1. HgSnS (space group P3m1), (11-20) surface, 3.9 Å film: LDA ionization energy 5.32 eV
2. ScBi3Se6 (space group P21/m), (010) surface, 8.0 Å film: LDA ionization energy 5.57 eV
3. Fr2PtH2 (space group I4/mmm), (100) surface, 8.8 Å film: HSE06 ionization energy 2.35 eV
4. ScOCl (scandium oxychloride), I incorporated on the Cl sublattice in a sheet, 1 in 8: HSE06 (remark: doubtful) ionization energy 7.84 eV
5. InGaSTe (space group R3m), sheet, 2 layers: HISS (remark: doubtful) ionization energy 6.71 eV
6. La2STe2(010) slab (space group Cmc21), 8.8 Å film: HSE06 ionization energy 4.44 eV
7. tungsten ruthenium selenide (W2RuSe4) (space group P-1), (001) surface plane, 13.4 Å film: PBEsol ionization energy 4.97 eV
8. KLiMgO2 (space group C2/m), (110) surface, 9.5 Å film: HSE06 ionization energy 4.41 eV
9. magnesium cadmium selenide (MgCd2Se3) (space group P-3m1), (10-10) surface plane, 3.4 Å film: HSE06 ionization energy 5.76 eV
10. sodium thorium arsenide (Na2ThAs2) (space group P-3m1), (10-11) surface plane, 10.3 Å film: HSE06 ionization energy 4.77 eV
11. SnPtS2Se2 (space group Cm), two-dimensional crystal, 2 layers: r²SCAN+D3(BJ) (remark: doubtful) ionization energy 5.39 eV
12. MgTe2 (space group Pnnm), (010) surface, 10.6 Å film: LDA ionization energy 4.89 eV
13. CsRbTlBi intermetallic, (010) thin film, about 9 Å thick (on the ordered crystal's own axes), with Na for the outermost Rb: HSE06 ionization energy 2.23 eV
14. Rb3OI(11-20) slab (space group P63/mmc), 11.6 Å film: PBEsol ionization energy 1.77 eV
15. K3OBr(101) slab (space group P4/mbm), 10.6 Å film: r²SCAN+D4 ionization energy 1.55 eV
16. hafnium tin platinum selenide (HfSn2PtSe8) (space group Cm), two-dimensional crystal, 1 layer: rVV10 ionization energy 5.79 eV